DFT results

HSE06 predicts that a vanadium substitutional on In in c-diindium trioxide (energetically preferred configuration in each charge state) (remark: not checked against measurements) has an E(+/0) - E_VBM of 2.32 eV, a pressure coefficient of the (+1/0) charge transition level with respect to the valence band edge of 11 meV/GPa and a d(EC − ET)/dp, +1/0 level of 26 meV/GPa. RPBE//rev-vdW-DF2 predicts that the reaction Ti(NH3)Br3* → TiBr3* + NH3* on N/Ti-terminated TiN(100) has an Ea from the adsorbed reactant of 0.60 eV. HSE06 predicts that Be migration by the vacancy mechanism in beta-Ga2O3 [C2/m] (path: the lowest for long-range travel along one line, on Ga's site, paired with a vacancy of Ga, charge -4) (remark: the pair may not be bound; a rival form or path lies close; not checked against measurements) has a migration volume ΔVm = ∂Em/∂P of 1.9 Å^3, a dE_m/dε for in-plane biaxial strain, (001) plane (ε > 0 in tension) of 52 meV/% and a strain sensitivity of the diffusion (migration) barrier, ∂Em/∂ε, uniaxial stress along [100], tension positive of 47 meV/%. ωB97M(2)//PBE0-D3(BJ) predicts that the gas-phase reaction Sn(iBu)4 → SnH(iBu)3 + Me2C=CH2 (remark: not checked against measurements) has an enthalpy of reaction at 298 K of 96.5 kJ mol⁻¹. ωB97M-V//ωB97X-D3(BJ) gives gaseous AlF3(py) (name: trifluoro(pyridine)aluminium) (remark: not checked against measurements) a first vertical ionization energy of 10.98 eV, an adiabatic ionization potential of 10.56 eV, a vertical first electron affinity of 0.64 eV, an adiabatic EA of 1.14 eV and a first VDE of the corresponding monoanion of 1.46 eV. HSE06 on r2SCAN geometries gives a Ga atom (neighbours O at 1.82, 1.83, 1.85 and 1.91 Å; nearest metal In at 2.92 Å; 2.92 Å from the defect) at interstitial H (charge 0; as H on metal; nearest metals Zn at 1.7 Å, Zn at 2.7 Å, Zn at 2.8 Å, Ga at 2.9 Å and Zn at 3.0 Å) in amorphous InGaZnO₄ (a-InGaZnO₄) (remark: a learned potential made the glass; this form is never the stable one in HSE06) a s-channel spin population in the atom's projector augmented-wave sphere of -0.001 electrons, a p-projected spin density integrated over the atomic PAW sphere of -0.001 electrons and a net spin of d character in the atom's projector augmented-wave sphere of 0.000 electrons. HSE06 on r2SCAN+rVV10 geometries gives O-deficient, Mg-doped monoclinic Hf₀.₅Zr₀.₅O₂ (P21/c), 3.12% of cation sites holding Mg and 1.56% of O sites empty for charge neutrality (coherent with the (111) plane of the polar phase at -2% biaxial strain, in its own most stable orientation, one SQS supercell (Zr₁₆Hf₁₅MgO₆₃)) (remark: not checked against measurements; the monoclinic phase is strongly distorted) a computed VBM–CBM gap (counting any defect levels) of 5.5 eV. RPBE on rescaled r2SCAN geometries predicts that cleavage through a sheet of Sc on Cu sites in the (111) plane of Cu [Fm-3m] (4.52 Sc per nm² or 1 per 4 primitive cells of the plane, neutral cell, cut between atomic planes 2.06 Å apart) (remark: not checked against measurements) has a change in the work of rigid separation from the pure host value, per scandium atom of -0.16 eV, a σ_max of the rigid traction–separation curve (estimated at the r²SCAN peak position) of 15.8 GPa and an estimated change in peak cohesive stress (σ_max − σ_max,pure)/σ_max,pure at the r2SCAN peak-traction opening of -8.8 %. ωB97M-V//ωB97X-D3(BJ) predicts that gaseous IrOF4 (name: tetrafluorooxoiridium) has a spin multiplicity of the ground state of 2. r²SCAN predicts that an O atom (bonded to 1 In and 2 Ga; 3.46 Å from the defect) at an O vacancy (charge +2; the missing O was bonded to 3 In and 1 Zn; nearest metals In at 2.3 Å, In at 2.4 Å, In at 2.4 Å, Zn at 2.7 Å and Ga at 3.6 Å) in amorphous InGaZnO_x (In/Ga/Zn molar ratio 4/1/1) (remark: such values missed their lab check; a learned potential made the glass; includes a lasting rearrangement of the glass) has a ¹⁷O quadrupole coupling constant (C_Q) of 5.16 MHz and an EFG asymmetry parameter η of 0.58. PBEsol gives randomly distributed substitutional Ge on Si sites in nickel disilicide [Fm-3m] (18% of Si sites, equivalent to 12.1 per 100 total lattice sites) a closest Ge···Ge contact of 2.70 angstrom, a shortest Ge–Ni distance of 2.34 angstrom, a shortest Ge–Si distance of 2.69 angstrom, a closest Ni···Ni contact of 3.69 angstrom, a shortest Ni–Si distance of 2.27 angstrom and a closest Si···Si contact of 2.64 angstrom. PBEsol gives monoclinic (P21/c) ZrO2 with N on 3.12% of the anion sites and H on 3.12% of the anion sites (Zr₃₂O₆₀N₂H₂ periodic cell, no epitaxial constraint, relaxed lattice) (remark: not checked against measurements) a computed VBM–CBM gap (counting any defect levels) of 3.3 eV. PBE0-D3(BJ)//ωB97X-D3(BJ) gives the gas-phase oxidative addition MoCl4 + H2 → MoH2Cl4 (remark: the same calculation in ωB97M-V missed its lab check on activation energies; part of the path wasn't followed, so the barrier may be higher) a H(TS) − ΣH(isolated reactants) at 298 K for the singlet path of 193.2 kJ mol⁻¹. HSE06 predicts that a complex of an Al substitutional on Ga and a Ga-site vacancy (AlGa–VGa) in wurtzite gallium mononitride [P6₃mc] (charge 0, spin 3/2, about Cs symmetry, nucleus: Ga with 4 N at 1.93 to 1.95 Å, 1.93 Å from the atom with the most spin, mean of 2 alike) (remark: the isotropic part lacks core polarization) has a Fermi contact term for ⁶⁹Ga of -29.9 MHz and a ⁶⁹Ga anisotropic hyperfine parameter b (A∥ = a + 2b) of 1.01 MHz. HSE06 gives the Al self-interstitial (Alᵢ) in wurtzite aluminium nitride [P6₃mc] (charge +2, spin 1/2, about C3v symmetry, nucleus: N with 5 Al at 1.83 to 2.21 Å, 1.83 Å from the atom with the most spin, mean of 3 alike) (remark: this charge is never the stable one) a ¹⁴N isotropic hyperfine coupling constant of 16.6 MHz, a ¹⁴N anisotropic hyperfine constant b (A∥ = a + 2b) of 1.61 MHz, a CQ(¹⁴N) of -0.09 MHz, a Voronoi spin population of the atom of 0.034 electrons, a net s-electron spin within the atom's projector augmented-wave sphere of 0.005 electrons and a p-projected spin magnetization within the atom's PAW sphere of 0.018 electrons. transition-state theory on r2SCAN+rVV10 predicts that the reaction HfCl4 → HfCl3* + Cl* at a full inhibitor layer of benzenethiol (bound by PhSH → C6H5* + S* + ½ H2; 2.0 per nm²), less one molecule per cell, on bare (110) face of tungsten (surface cell area 1.48 nm², p = 10 Pa) (remark: not checked against measurements; the product can fall back, so it assumes a further step that takes 1 s; with estimated vibrations) has a common logarithm of the net per-site reaction rate in s⁻¹ at 150 °C, competition from other reactions ignored of 4.0, a common logarithm of the net per-site reaction rate in s⁻¹ at 250 °C, competition from other reactions ignored of 3.7 and a common logarithm of the net per-site reaction rate in s⁻¹ at 350 °C, competition from other reactions ignored of 3.2. CCSD(T)//ωB97X-D3(BJ) gives the gas-phase dissociative ionization e⁻ + PCl2(OEt) → PCl(OEt) + Cl⁺ + 2 e⁻ (remark: not checked against measurements) a thermodynamic energy threshold E_thr at 0 K of 16.45 eV. r2SCAN+rVV10//rev-vdW-DF2 predicts that H loss from SiH₂OCH(CH₂N(CH₃)₂)(CH₃)* to give SiHOCH(CH₂N(CH₃)₂)(CH₃)* + H* on the Ni(111) facet (remark: the same calculation in rev-vdW-DF2 missed its lab check) has an Ea from the adsorbed reactant of 0.07 eV. r2SCAN with semicore states predicts that an O atom (bonded to 3 In and 1 Zn at 1.91 to 2.17 Å) in amorphous InGaZnO_x (In/Ga/Zn molar ratio 5/1/3) (defect-free, melt-quenched sample 1) (remark: such values missed their lab check; a learned potential made the glass) has a ¹⁷O quadrupole coupling constant (C_Q) of -2.38 MHz. rev-vdW-DF2 predicts that RuCl(CO)₂ on the Ru/Si-terminated CsCl-type RuSi(110) surface has a Ru-Cl bond length of the adsorbed species of 2.37 angstrom. PBEsol predicts that ZrO₂:La (Pca2₁, 12.5% cation-site substitution, 3.12% of O sites vacant for charge balance) (one Zr₂₈La₄O₆₂ quasi-random supercell as a single-domain (111) film, equibiaxial strain of 0%, Voigt axes set with 1 on the long axis and 3 on the polarization vector counted from the fluorite structure) (remark: not checked against measurements; the polar phase is strongly distorted) has an effective thin-film piezoelectric coefficient d33,f (substrate-clamped, along the surface normal) of 0.26 pm/V. PBEsol ΔSCF on r2SCAN+rVV10 geometries gives a surface Si atom (bonded to 3 Si; 2.7 Å below the adsorbate-free surface's top heavy atom; one of 2 alike) beside intact adsorbed CH2 on H/Si(100)-(2×1) (1 ML, one H per dimer atom) (areal coverage of 0.85 per square nanometer) (remark: at best metastable, as a reacted form is lower; a bond of the surface opens; less sure, as electrons probably drifted into a level that the hole pulls down) a Si 2p3/2 core-electron binding energy (CEBE) from the adsorbate-free substrate's vacuum level on a scale anchored to one measured line of 103.61 eV and a XPS chemical shift of Si 2p3/2 from the substrate component of -0.38 eV. PBEsol gives the [11-2]-oriented open step edge on the (111) face of scandium trialuminide (L12 structure, unreconstructed, one layer high, from the vicinal (243) surface with terraces 8.6 Å wide, second lowest-energy edge termination in PBEsol at midway chemical potentials, whose least coordinated atom is Al with 6 neighbours, with 0.33 fewer Sc atoms per period than the crystal and its terraces would have, for the Al atom with 10 neighbours within 3.46 Å) an outward displacement from the bulk position normal to the vicinal surface of 0.15 angstrom and an average change from bulk in the lengths of bonds to neighboring atoms of 0.8 %. B2GP-PLYP-D3(BJ)//ωB97X-D3(BJ) predicts that gaseous Mo(NMe2)2⁻ (quartet, anion of: bis(dimethylamido)molybdenum) (remark: spin-contaminated) has an electronic energy of the sextet state with respect to the quartet state of 0.39 eV.